First-principles data

PtInGa3 (space group P21/m); r2SCAN; small-sphere absorption in water over the 400–700 nm range 9.3 μm²/μm³; small-sphere absorption in water over the 700–1350 nm range 2.6 μm²/μm³
cubic Ca3Rh4In4 (space group I-43m, No. 217); r2SCAN; small-sphere absorption in water over the 400–700 nm range 25 μm²/μm³; small-sphere absorption in water over the 700–1350 nm range 5.6 μm²/μm³
hexagonal Dy2NiAs2 (space group P63/mmc, No. 194); r2SCAN; small-sphere absorption in water over the 400–700 nm range 14 μm²/μm³; small-sphere absorption in water over the 700–1350 nm range 5.4 μm²/μm³
cubic Mn2AuS4 (space group Fd-3m, No. 227); r2SCAN; small-sphere absorption in water over the 400–700 nm range 17 μm²/μm³; small-sphere absorption in water over the 700–1350 nm range 10 μm²/μm³
tetragonal Ti2FePt (space group P4/mmm, No. 123); r2SCAN; small-sphere absorption in water over the 400–700 nm range 14 μm²/μm³; small-sphere absorption in water over the 700–1350 nm range 5.5 μm²/μm³
hexagonal SnTaS2 (space group P63/mmc, No. 194); r2SCAN; small-sphere absorption in water over the 400–700 nm range 20 μm²/μm³; small-sphere absorption in water over the 700–1350 nm range 6.2 μm²/μm³
orthorhombic SrMgGe2 (space group Pnma, No. 62); r2SCAN; small-sphere absorption in water over the 400–700 nm range 11 μm²/μm³; small-sphere absorption in water over the 700–1350 nm range 5.8 μm²/μm³
hexagonal La3AgIn3Ge2 (space group P-62m, No. 189); r2SCAN; small-sphere absorption in water over the 400–700 nm range 13 μm²/μm³; small-sphere absorption in water over the 700–1350 nm range 4.3 μm²/μm³
monoclinic Zr8C4O3 (space group C2/m, No. 12); r2SCAN; small-sphere absorption in water over the 400–700 nm range 24 μm²/μm³; small-sphere absorption in water over the 700–1350 nm range 5.7 μm²/μm³
tetragonal ScHfIrAu (space group P4mm, No. 99); r2SCAN; small-sphere absorption in water over the 400–700 nm range 23 μm²/μm³; small-sphere absorption in water over the 700–1350 nm range 5.5 μm²/μm³
orthorhombic Ca2NiIn3 (space group Pmm2, No. 25); r2SCAN; small-sphere absorption in water over the 400–700 nm range 28 μm²/μm³; small-sphere absorption in water over the 700–1350 nm range 6.2 μm²/μm³
Cu5Au6Ga (space group Immm); r2SCAN; small-sphere absorption in water over the 400–700 nm range 29 μm²/μm³; small-sphere absorption in water over the 700–1350 nm range 1.1 μm²/μm³
cubic Na3N (space group Pm-3m, No. 221); r2SCAN+rVV10; small-sphere absorption in water over the 400–700 nm range 22 μm²/μm³; small-sphere absorption in water over the 700–1350 nm range 9.6 μm²/μm³
orthorhombic Ti2VRh5 (space group Pbam, No. 55); r2SCAN; small-sphere absorption in water over the 400–700 nm range 7.2 μm²/μm³; small-sphere absorption in water over the 700–1350 nm range 3.4 μm²/μm³
monoclinic PdGa3Sn (space group P21/m, No. 11); r2SCAN; small-sphere absorption in water over the 400–700 nm range 7.4 μm²/μm³; small-sphere absorption in water over the 700–1350 nm range 2.3 μm²/μm³
orthorhombic BaRh2Ge2 (space group Fddd, No. 70); r2SCAN; small-sphere absorption in water over the 400–700 nm range 21 μm²/μm³; small-sphere absorption in water over the 700–1350 nm range 10 μm²/μm³
orthorhombic PdPtSi (space group Pnma, No. 62); r2SCAN; small-sphere absorption in water over the 400–700 nm range 15 μm²/μm³; small-sphere absorption in water over the 700–1350 nm range 4.4 μm²/μm³
Au8Al2Sn (space group C2/m); r2SCAN; small-sphere absorption in water over the 400–700 nm range 13 μm²/μm³; small-sphere absorption in water over the 700–1350 nm range 2.9 μm²/μm³
Hf3Zr2Al (space group Cmmm); r2SCAN; small-sphere absorption in water over the 400–700 nm range 15 μm²/μm³; small-sphere absorption in water over the 700–1350 nm range 4.2 μm²/μm³
Pd9SnSb2 (space group P4/mmm); r2SCAN; small-sphere absorption in water over the 400–700 nm range 14 μm²/μm³; small-sphere absorption in water over the 700–1350 nm range 3.2 μm²/μm³
orthorhombic SrPdZn2Al (space group Imm2, No. 44); r2SCAN; small-sphere absorption in water over the 400–700 nm range 26 μm²/μm³; small-sphere absorption in water over the 700–1350 nm range 3.2 μm²/μm³
orthorhombic MgZr3PdPt2In2 (space group Amm2, No. 38); r2SCAN; small-sphere absorption in water over the 400–700 nm range 15 μm²/μm³; small-sphere absorption in water over the 700–1350 nm range 3.9 μm²/μm³
orthorhombic VMoB (space group Pnma, No. 62); r2SCAN; small-sphere absorption in water over the 400–700 nm range 10 μm²/μm³; small-sphere absorption in water over the 700–1350 nm range 3.7 μm²/μm³
Ba2AgAl3Sn4 (space group P-4m2); r2SCAN; small-sphere absorption in water over the 400–700 nm range 12 μm²/μm³; small-sphere absorption in water over the 700–1350 nm range 5.3 μm²/μm³